With HSE06 ΔSCF on r2SCAN geometries, we obtain for an O atom (of a hydroxyl; neighbours In at 2.19 Å (which has 6 O), In at 2.19 Å (7 O), In at 2.40 Å (6 O); H at 0.971 Å; 0.97 Å from the defect) at interstitial H (charge -1; as a hydroxyl; nearest metals Ga at 2.4 Å, In at 2.4 Å, Zn at 2.6 Å, In at 2.8 Å and In at 3.1 Å) in amorphous multicomponent oxide with In, Ga and Zn cations in a mole ratio of 10:1:1 (remark: a learned potential made the glass; metals trap two of the electrons, and in HSE06 such forms are almost never as stable as charge +1; includes a lasting rearrangement of the glass; without the cell's charged background, about 0.2 eV higher per unit of positive charge) a XPS chemical shift ΔE_b of the O 1s level relative to its mean in the defect-free film of 1.34 eV.

With HSE06 on r2SCAN geometries, we obtain for In2O3 (space group Ia-3) with 4.17% of the O atoms replaced by H (1.9×10²¹ cm⁻³) (neutral dopants arranged periodically, fixed undoped r2SCAN cell, without spin-orbit interaction) (remark: not checked against measurements) a number of free electrons donated by each dopant atom of 1 and a calculated E_g (undoped host) of 2.587 eV.

With LAK on r2SCAN geometries, we obtain for a Ga atom (neighbours O at 1.82, 1.88, 1.88 and 1.88 Å; nearest metal Ga at 3.02 Å; 4.72 Å from the defect) at an O vacancy holding one H (charge 0; as H on metal; the missing O was bonded to 1 In and 2 Ga; nearest metals Ga at 1.9 Å, In at 2.1 Å, Ga at 2.1 Å, Ga at 3.1 Å and Ga at 3.6 Å) in amorphous In-Ga mixed oxide with a molar In-to-Ga ratio of 1:5 (remark: a learned potential made the glass; this form is never the stable one in HSE06) a s-like net spin within the atom's PAW radius of 0.006 electrons, a l = 1 projected spin population in the atom's PAW augmentation sphere of 0.006 electrons and a d spin density integrated over the atom's PAW sphere of 0.002 electrons.

Calculations on O_i defect in amorphous In-Ga-Zn oxide, cation ratio In:Ga:Zn = 1:3:6 (site relaxing to an O–O peroxide dimer in the 0 charge state, with neighbors Ga at 1.88 Å and Zn at 2.04 Å on one end, Ga at 1.99 Å and Zn at 2.00 Å on the other) with HISS (remark: a learned potential made the glass; not checked against measurements, and a related check on crystals missed; a single hole may be bound too weakly; one site in one model; a lower form of another sort isn't counted) yield an effective U of the defect of -1.52 eV.

Calculations on the B_C–Vac_C center in 4H-CSi (most favourable atomic arrangement for each defect charge) with HSE (remark: not checked against measurements) yield an ε(+1/0) − E_VBM at ΔV/V = -1.5% (hydrostatic) of 1.957 eV, an ε(+1/0) − E_VBM at ΔV/V = +1.5% (hydrostatic) of 1.997 eV, a defect level E(+1/0) − E_v, (001) biaxial strain of -2% of 1.745 eV, a defect level E(+1/0) − E_v, (001) biaxial strain of +2% of 1.906 eV, a CTL (+1/0) from the valence band edge at -1% strain, [100] uniaxial loading, most favourable orientation of 1.841 eV and a CTL (+1/0) from the valence band edge at +1% strain, [100] uniaxial loading, most favourable orientation of 1.928 eV.

Calculations on sulfur interstitial embedded in the layer of an unsupported 2H-MoS2 monolayer with r2SCAN+rVV10 (remark: the same atoms are lower as another defect; such values missed their lab check) yield a (0/1-) thermodynamic transition level above the valence band edge of 1.85 eV, a (0/1-) thermodynamic transition level below the conduction band edge of -0.08 eV and a CTL (0/-1) w.r.t. vacuum of -4.31 eV.

With rev-vdW-DF2//r2SCAN+rVV10, we obtain for the reaction MoCl5 → MoCl4* + Cl* at a full inhibitor layer of HCOOH (bound by HCOOH → CHO2* + ½ H2; 5.6 per nm²) on bare TiN(100) (1.78 nm² cell) (remark: not checked against measurements; a product has no bond to the surface, and might desorb; its electronic state is in doubt) an energy of the adsorbed products relative to the separated reactants of 0.68 eV.

With harmonic transition-state theory on rev-vdW-DF2, we obtain for CH3* + O* → CH2* + OH* on Ru(10-15) (remark: this method missed its lab check on barriers) a log10(k_f/s⁻¹) at 200 °C, per site at unit coverages of -1.4, a log10(k_f/s⁻¹) at 300 °C, per site at unit coverages of 1.0, a log10(k_f/s⁻¹) at 400 °C, per site at unit coverages of 2.7 and a common logarithm of the rate constant of the back reaction in s⁻¹ per site, at 300 °C and unit coverages of 3.3.

Calculations on Si nitride Si-N bond cleavage by OH⁻ (Si(NHSiH3)2(NH2)-NH2 cluster, aqueous phase) (3 extra explicit H2O, [etchant] = 1 M, associative pathway) with r2SCAN-D4/SMD//B3LYP-D4 (remark: this method missed its lab check) yield a Gibbs free energy of the reactant complex relative to the separated reactants at 25 °C of 23.4 kJ mol⁻¹, a relative Gibbs energy of TS1 (Si-O formation, 25 °C, separated reactants taken as zero) of 56.6 kJ mol⁻¹, a Gibbs free energy of the first intermediate (adduct) relative to the separated reactants at 25 °C of 33.9 kJ mol⁻¹, a free energy of intermediate 2 (an adduct) with respect to the isolated reactants at 25 °C of 7.0 kJ mol⁻¹ and a G_rel of the product complex (25 °C, reference: infinitely separated reactants) of -48.1 kJ mol⁻¹.

With DD-r2SCAN, we obtain for interstitial Ge in zinc-blende SiGe (F-43m) (an ordered alloy, net spin 1 μB at charge +1 and 0 μB at charge 0, in a metastable form at charge +1) (remark: one charge is never the lowest (negative U); the same atoms are lower as another defect; one vibration describes it poorly; such barriers missed their lab check, and real ones can be far lower) a Marcus barrier height for electron trapping at the defect with charge +1 of 0.23 eV, a classical barrier for hole capture at charge state 0 (configuration-coordinate diagram) of 0.03 eV and a nonradiative hole capture barrier in the Marcus approximation, charge state 0 before capture of 0.03 eV.

With transition-state theory on RPBE//r2SCAN+rVV10, we obtain for the reaction SiH2Cl2(g) → SiH2Cl* + Cl* (dissociative adsorption) at the two atoms of one dimer (bare Si and bare Si) on otherwise H-covered Si(001)-2×1 (2.36 nm² cell) (remark: r2SCAN+rVV10 missed its lab check on barriers) a log10 of the rate in s⁻¹ per unoccupied site for gas-phase reactant at 1 Torr crossing the barrier at 400 °C of -0.8, a log10 of the rate in s⁻¹ per unoccupied site for gas-phase reactant at 1 Torr crossing the barrier at 600 °C of -0.3, a log10 of the rate in s⁻¹ per unoccupied site for gas-phase reactant at 1 Torr crossing the barrier at 800 °C of 0.1 and a log10 of the rate in s⁻¹ per unoccupied site for gas-phase reactant at 1 Torr crossing the barrier at 1000 °C of 0.4.

Calculations on the etch step (*O)SiF3 + HF(g) + H2O(g) → *OH + H2O(g) + SiF4(g) (HF breaking the last Si-O back bond, with H2O as the proton's relay; once the site has reacted with 2 HF) on amorphous SiO2 with a surface OH concentration of 4.1 × 10¹⁴ cm⁻² (initial first coordination shell of one Si: F at 1.56, 1.57, 1.57 Å and O at 1.60 Å, in-plane cell area 1.45 nm²) with r2SCAN+rVV10 (remark: one patch of a glass that a learned potential made; one site of one small amorphous model; the saddle covers only a later part of the step; the saddle covers only part of the step; the surface is metastable, as it has a lower form) yield a r(Si-F) at the TS, bond formed of 1.73 Å, a O-H distance at the transition state (a bond that the reaction forms, shorter of two) of 1.02 Å, a O-H distance at the transition state (a bond that the reaction forms, longer of two) of 1.54 Å, an interatomic F-H distance in the activated complex (bond cleaved by the reaction) of 1.52 Å, an interatomic O-H distance in the activated complex (bond cleaved by the reaction) of 1.04 Å and an interatomic Si-O distance in the activated complex (bond cleaved by the reaction) of 1.70 Å.

Calculations on the gas-phase dissociative ionization e⁻ + RhMe2 → RhMe + CH3⁺ + 2 e⁻ with r2SCAN-D4//ωB97X-D3(BJ) (remark: not checked against measurements; a ground state's spin is unsure) yield a thermochemical threshold at 0 K of 12.51 eV.

Calculations on solid Cu2(C11H23N2O)2 (C11H23N2O has SMILES CC(C)N=C([N-]C(C)C)OC(C)(C)C) (molecular solid, SG Pbca, 4 f.u./cell) with r2SCAN+rVV10//rev-vdW-DF2 (remark: the same calculation in rev-vdW-DF2 missed its lab check on differences between like compounds; melting and decomposition are ignored) yield a vapour pressure at 25 °C expressed as log₁₀(p/Pa) of -9.2, a vapour pressure at 125 °C expressed as log₁₀(p/Pa) of -1.8, a vapour pressure at 175 °C expressed as log₁₀(p/Pa) of 0.7, a vapour pressure at 225 °C expressed as log₁₀(p/Pa) of 2.6 and a temperature giving 1 Torr saturation vapor pressure over the solid of 485 K.

Calculations on gaseous BeCl⁺ (singlet, cation of: beryllium monochloride) with ωB97X-D3(BJ) yield a r(Be-Cl) of 1.726 Å.

With harmonic transition-state theory on RPBE//rev-vdW-DF2, we obtain for the dissociation of cyclo[CH2CH2CH2CH2CH2CH2]* into cyclo[CH2CH2CH2CH2CH2CH]* and H* on the Si-terminated (112) surface of tetragonal WSi2 (remark: the reactant is unbound in this method, so this means little) a log10(k_f/s⁻¹) at 200 °C of -2.9, a log10(k_f/s⁻¹) at 300 °C of -0.3 and a log10(k_f/s⁻¹) at 400 °C of 1.6.

Calculations on a Fe_B center in cubic AsB (zero net charge, N↑ − N↓ = 1) with HSE06 (partly with r2SCAN force constants) + T-matrix and Boltzmann transport (remark: the same calculation in r2SCAN missed its lab check; leaves out scattering by the defect's spin or reorientation; rough, as its spin state depends on the k-points) yield a threshold defect concentration (10% decrease in lattice thermal conductivity κ_lat, 300 K) of 2.9e+17 cm^-3 and a threshold defect concentration (50% decrease in lattice thermal conductivity κ_lat, 300 K) of 3e+18 cm^-3.

With ωB97M-V/SMD//B3LYP-D4, we obtain for the aqueous-phase hydrolysis of the Si-O linkage by water in the Si(OH)3-OSi(OH)3 cluster representing SiO2 (in neat water with 2 additional explicit waters, associative route) (remark: this method missed its lab check; in ωB97M-V/SMD it lies below a neighboring minimum, so is no barrier from that side) a relative Gibbs energy of TS1 (Si-O formation, 25 °C, separated reactants taken as zero) of 53.7 kJ mol⁻¹ and a ΔG(separated reactants → TS2) at 25 °C (H transfer) of 81.5 kJ mol⁻¹.

Calculations on an In atom (bonded to 5 O; 3.74 Å from the defect) at an O vacancy (charge 0; the missing O was bonded to 2 In and 1 Ga; nearest metals Ga at 1.6 Å, In at 2.2 Å, In at 2.6 Å, Ga at 3.0 Å and In at 3.6 Å) in amorphous In-Ga mixed oxide with a molar In-to-Ga ratio of 3:1 with HSE06 on r2SCAN geometries (remark: such values missed their lab check, which had only other elements; a learned potential made the glass; the sign means little, as η is near 1) yield a ¹¹⁵In quadrupolar coupling constant C_Q of -352 MHz.

Calculations on the gas-phase dissociative electron attachment e⁻ + GaMe3(PH3) → GaMe2(PH3) + CH3⁻ with r2SCAN-D4//ωB97X-D3(BJ) (remark: not checked against measurements) yield a thermochemical threshold at 0 K of 3.04 eV.

Calculations on an In atom (neighbours O at 2.04, 2.07, 2.30 and 2.43 Å; nearest metal Zn at 2.80 Å; 1.98 Å from the defect) with the most spin in its sphere at an O vacancy (charge +1; the missing O was bonded to 1 In and 2 Zn; nearest metals Zn at 1.8 Å, In at 2.0 Å, Zn at 2.3 Å, Zn at 3.4 Å and Zn at 3.5 Å) in amorphous In-Zn oxide (In:Zn = 1:1) with LAK on r2SCAN geometries (remark: not checked against measurements; a learned potential made the glass; the isotropic part lacks core polarization; this form is never the stable one in HSE06) yield a ¹¹⁵In Fermi contact hyperfine coupling of 3148 MHz, a ¹¹⁵In hyperfine coupling tensor principal component (smallest in magnitude) of 3050 MHz, a middle eigenvalue of the In-115 hyperfine matrix (ordered by magnitude) of 3057 MHz and a principal value of A(¹¹⁵In) with the largest magnitude of 3338 MHz.

Calculations on a P_S center in tungstenite (S2W) (P6_3/mmc) (best-case growth conditions for incorporation, μ_P = -0.39 eV and μ_S = -1.13 eV with the elemental standard states as zero) with r2SCAN+rVV10 with HSE06 band edges + a hydrogenic model with r2SCAN's band mass (remark: not checked against measurements) yield a defect formation energy ΔH_D,q (q = 0, E_F = E_V) of 1.19 eV.

With HSE06 on r2SCAN geometries (VASP), we obtain for B substituting for Ga at the (110) antiphase boundary in GaP (F-43m) (translated along the interface relative to the ideal geometry, total charge 0) (remark: not checked against measurements; the reference site may not be converged) a segregation energy at the site closest to the fault plane (negative = bound) of -0.195 eV.

With r2SCAN+rVV10, we obtain for the band of the symmetric N-H stretch of NH2 bonded to Si (2 modes per cell) at the reacting site after the step N-MoF5* + NH3 → N-MoF4(NH2)* + HF (earlier: MoF6 binds at N-H and loses F as HF; one surface proton had also moved) on (0001) face of beta-Si3N4 carrying 6.0 NH2 sites and 6.0 NH sites per nm² (A_cell = 1.5 nm²) (remark: such values missed their lab check in r2SCAN+rVV10; the product may have lower forms) a harmonic freq. (intensity-weighted avg.) of 3501 cm-1, an anharmonic frequency (Morse estimate) of 3343 cm-1 and a harmonic freq. (deuterated, H → D) of 2531 cm-1.